Simulation summary

C14 ScFe2 [P63/mmc] / r²SCAN / ratio of the second-greatest to the greatest of the three principal plasma energies 1 / share of sunlight that a flat surface absorbs 42 % / transmittance of daylight through a film 10 nm thick 21 % / plasmonic quality −ε1/ε2 at 633 nm 0.00 / reflectance at 633 nm 57 % / contrast of the reflectance between polarisations at 633 nm 2 points
Zr2Zn [I4/mmm] / r²SCAN / ratio of the second-greatest to the greatest of the three principal plasma energies 1 / share of sunlight that a flat surface absorbs 43 % / transmittance of daylight through a film 10 nm thick 20 % / plasmonic quality −ε1/ε2 at 350 nm 0.17 / reflectance at 350 nm 48 % / contrast of the reflectance between polarisations at 350 nm 3 points
orthorhombic Rh$_{13}$Pt$_3$ intermetallic [Amm2, No. 38] / r²SCAN / ratio of the second-greatest to the greatest of the three principal plasma energies 0.99 / share of sunlight that a flat surface absorbs 16 % / transmittance of daylight through a film 10 nm thick 11 % / plasmonic quality −ε1/ε2 at 532 nm 1.35 / reflectance at 532 nm 81 % / contrast of the reflectance between polarisations at 532 nm 0 points
cubic Co$_3$Ni$_{13}$ intermetallic [Im-3m, No. 229] / r2SCAN+rVV10 / ratio of the second-greatest to the greatest of the three principal plasma energies 1 / share of sunlight that a flat surface absorbs 26 % / plasmonic quality −ε1/ε2 at 800 nm 0.69 / reflectance at 800 nm 73 % / contrast of the reflectance between polarisations at 800 nm 0 points
Zr6CuBi2 [P-62m] / r²SCAN / ratio of the second-greatest to the greatest of the three principal plasma energies 0.41 / share of sunlight that a flat surface absorbs 47 % / transmittance of daylight through a film 200 nm thick 0.00 % / plasmonic quality −ε1/ε2 at 555 nm 0.00 / reflectance at 555 nm 51 % / contrast of the reflectance between polarisations at 555 nm 2 points
tetragonal nickel zinc silicide Ni$_5$Zn$_2$Si [I4/mmm, No. 139] / r²SCAN / ratio of the second-greatest to the greatest of the three principal plasma energies 0.74 / share of sunlight that a flat surface absorbs 38 % / transmittance of daylight through a film 10 nm thick 30 % / plasmonic quality −ε1/ε2 at 633 nm 0.53 / reflectance at 633 nm 63 % / contrast of the reflectance between polarisations at 633 nm 14 points
rhombohedral cobalt platinum oxide CoPtO$_2$ [R-3m, No. 166] / r²SCAN / ratio of the second-greatest to the greatest of the three principal plasma energies 1 / share of sunlight that a flat surface absorbs 48 % / transmittance of daylight through a film 10 nm thick 29 % / plasmonic quality −ε1/ε2 at 633 nm 0.00 / reflectance at 633 nm 44 % / contrast of the reflectance between polarisations at 633 nm 13 points
orthorhombic hafnium antimonide HfSb [Cmcm, No. 63] / r²SCAN / ratio of the second-greatest to the greatest of the three principal plasma energies 0.99 / share of sunlight that a flat surface absorbs 50 % / transmittance of daylight through a film 10 nm thick 24 % / plasmonic quality −ε1/ε2 at 633 nm 0.00 / reflectance at 633 nm 50 % / contrast of the reflectance between polarisations at 633 nm 5 points
orthorhombic scandium copper silicide Sc$_3$CuSi$_2$ [Pnma, No. 62] / r2SCAN+rVV10 / ratio of the second-greatest to the greatest of the three principal plasma energies 0.96 / share of sunlight that a flat surface absorbs 47 % / transmittance of daylight through a film 10 nm thick 29 % / plasmonic quality −ε1/ε2 at 633 nm 0.02 / reflectance at 633 nm 53 % / contrast of the reflectance between polarisations at 633 nm 9 points
hexagonal Ba$_5$CdAl$_5$ intermetallic [P-6m2, No. 187] / r²SCAN / ratio of the second-greatest to the greatest of the three principal plasma energies 1 / share of sunlight that a flat surface absorbs 47 % / transmittance of daylight through a film 10 nm thick 31 % / plasmonic quality −ε1/ε2 at 800 nm 0.052 / reflectance at 800 nm 55 % / contrast of the reflectance between polarisations at 800 nm 3 points
orthorhombic TiW$_3$ intermetallic [Immm, No. 71] / r²SCAN / ratio of the second-greatest to the greatest of the three principal plasma energies 0.96 / share of sunlight that a flat surface absorbs 37 % / transmittance of daylight through a film 10 nm thick 18 % / plasmonic quality −ε1/ε2 at 633 nm 0.08 / reflectance at 633 nm 59 % / contrast of the reflectance between polarisations at 633 nm 3 points
orthorhombic molybdenum nickel silicide Mo$_{12}$NiSi$_3$ [Pmmm, No. 47] / r2SCAN+rVV10 / ratio of the second-greatest to the greatest of the three principal plasma energies 0.99 / share of sunlight that a flat surface absorbs 35 % / transmittance of daylight through a film 10 nm thick 12 % / plasmonic quality −ε1/ε2 at 633 nm 0.00 / reflectance at 633 nm 62 % / contrast of the reflectance between polarisations at 633 nm 2 points
rhombohedral magnesium zirconium nitride MgZr$_2$N [R-3m, No. 166] / r²SCAN / ratio of the second-greatest to the greatest of the three principal plasma energies 1 / share of sunlight that a flat surface absorbs 46 % / transmittance of daylight through a film 10 nm thick 25 % / plasmonic quality −ε1/ε2 at 633 nm 0.00 / reflectance at 633 nm 56 % / contrast of the reflectance between polarisations at 633 nm 2 points
rhombohedral Li$_2$Ca$_2$Cu$_{15}$ intermetallic [R-3m, No. 166] / r²SCAN / ratio of the second-greatest to the greatest of the three principal plasma energies 0.84 / share of sunlight that a flat surface absorbs 25 % / transmittance of daylight through a film 200 nm thick 0.00 % / plasmonic quality −ε1/ε2 at 555 nm 0.83 / reflectance at 555 nm 63 % / contrast of the reflectance between polarisations at 555 nm 5 points
rhombohedral scandium telluride Sc$_3$Te$_4$ [R3m, No. 160] / r²SCAN / ratio of the second-greatest to the greatest of the three principal plasma energies 1 / share of sunlight that a flat surface absorbs 65 % / transmittance of daylight through a film 10 nm thick 37 % / plasmonic quality −ε1/ε2 at 633 nm 0.00 / reflectance at 633 nm 35 % / contrast of the reflectance between polarisations at 633 nm 3 points
MgNiIn4 [P4/mmm] / r2SCAN+rVV10 / ratio of the second-greatest to the greatest of the three principal plasma energies 1 / share of sunlight that a flat surface absorbs 25 % / transmittance of daylight through a film 10 nm thick 19 % / plasmonic quality −ε1/ε2 at 633 nm 0.62 / reflectance at 633 nm 70 % / contrast of the reflectance between polarisations at 633 nm 9 points